Calculated properties

Formula & Space group & Functional & Computed band gap [eV] \\
\hline
Ir4YMg & No. 216 & r2SCAN+SOC & 0.0 \\